Computed values

MnAu2Zn(110) slab in Fm-3m, t_film = 4.4 Å
functional: optPBE-vdW
remark: doubtful: it includes the strain energy of another functional's geometry
surface energy: 0.97 J m⁻²

CdAs2 in I4122, lead substituting for arsenic, 1 out of 16
functional: DFT (LDA)
remark: doubtful
net μ_spin per cell: 0.001 μ_B
largest single-site spin moment (m_max): 0.000 μ_B

CaRuFeSi2 in I-4m2, molybdenum substituting for iron, 1 out of 5
functional: r²SCAN+rVV10
mean density of states in a window of roughly ±0.4 eV centred on E_F: 0.708 states/eV per atom

In3GaSe3S in Pm, sheet, 1 layer
functional: rVV10
heat of formation: -0.45 eV/atom

RuCd2C6N6 in P-31m, mercury substituting for cadmium, 1 out of 6
functional: MS-PBEl
calculated maximum bandgap in the neighbourhood of the Fermi energy: 2.446 eV
calculated HOMO-LUMO energy gap ΔE_HL: 2.446 eV

CrFeAs in P-62m, W substituting for Cr, 1 in 9
functional: DFT-PBEsol
remark: not the ground state
mean density of states in a window of roughly ±0.4 eV centred on E_F: 1.032 states/eV per atom
spin polarization near E_F: 19.66 %
net μ_spin per cell: 14.15 μ_B
largest single-site spin moment (m_max): 1.989 μ_B

Pd6AuZn in P4/mmm
functional: DFT (LDA)
mean density of states in a window of roughly ±0.4 eV centred on E_F: 0.956 states/eV per atom

Cu2ZnGeS2Te2 in C2, bromine substituting for sulfur, 1 out of 8
functional: DFT (r2SCAN)
net μ_spin per cell: 0.993 μ_B
largest single-site spin moment (m_max): 0.153 μ_B

NiAgCu2Al6(11-20) slab in P3m1, t_film = 6.2 Å
functional: r²SCAN+rVV10
remark: doubtful
mean density of states in a window of roughly ±0.2 eV centred on E_F: 0.351 states/eV per atom

BaAu2In in R-3m, lanthanum substituting for barium, 1 out of 8
functional: SG4
mean density of states in a window of roughly ±0.4 eV centred on E_F: 0.592 states/eV per atom

Mg2C3(100) slab in C2/m, t_film = 14.0 Å
functional: mBEEF
electron affinity (EA): 3.08 eV

Pt2AuCu5 in I4/mmm
functional: TM
mean density of states in a window of roughly ±0.4 eV centred on E_F: 0.431 states/eV per atom

AlGaSe2 in Cm
functional: r²SCAN+D3(BJ)
bulk elastic modulus: 31 GPa

BaAg2Al2 in P4/nmm, neutral missing silver atom (4-fold site), 30-atom host supercell, chemical potentials taken from the elemental phases
functional: vdW-DF-C09
remark: doubtful: it includes the strain energy of another functional's geometry
energy of formation: 0.70 eV

Sr3Rh2Zn in R-3c, neutral missing zinc atom, 24 atoms per supercell
functional: DFT-PBEsol
mean density of states in a window of roughly ±0.4 eV centred on E_F: 0.514 states/eV per atom

LaNiO3 in R-3c, tellurium substituting for nickel, with 7.14% tellurium
functional: DFT (r2SCAN)
mean density of states in a window of roughly ±0.4 eV centred on E_F: 0.105 states/eV per atom
spin polarization near E_F: 97.32 %
net μ_spin per cell: 16 μ_B
largest single-site spin moment (m_max): 1.318 μ_B

Ta3Nb13 in Amm2, scandium substituting for tantalum (next to 6 Nb and 2 Ta), 1 out of 6
functional: hybrid DFT (HSE06)
energy of substitution: 0.75 eV

Pb3CdSSe3 in Cm, (010) surface, 4.2 Å film
functional: HISS
electron affinity (EA): 2.89 eV

Ni2Pd2CuAg in P-1
functional: DFT (LDA)
remark: doubtful: it includes the strain energy of another functional's geometry
enthalpy of mixing ΔH_mix from the C2/m end members Pd4CuAg and Ni4CuAg: 19.87 meV/atom

CaRu4Sn6 in I-42m
functional: PET-OMAD-S (machine-learned potential)
remark: without LO-TO splitting
top zone-centre optical mode: 272 cm-1

Ca3RhCu(001) slab in Pmmn, t_film = 19.4 Å
functional: DFT (r2SCAN)
remark: doubtful
mean density of states in a window of roughly ±0.2 eV centred on E_F: 0.438 states/eV per atom

VPd7 in I4/mmm, (100) surface, 9.7 Å film
functional: r²SCAN+rVV10
remark: doubtful
mean density of states in a window of roughly ±0.2 eV centred on E_F: 0.894 states/eV per atom
spin polarization near E_F: 9.99 %
largest single-site spin moment (m_max): 1.895 μ_B

In3Ga3N2As4 in Cm, neutral missing arsenic atom (site 1 of 3), 36-atom host supercell, chemical potentials taken from the elemental phases
functional: DFT-PBEsol
energy of formation: 1.96 eV

Li2PtF6 in P42/mnm, neutral Pt vacancy, 36-atom cell
functional: r²SCAN+rVV10
net μ_spin per cell: 4 μ_B
largest single-site spin moment (m_max): 0.498 μ_B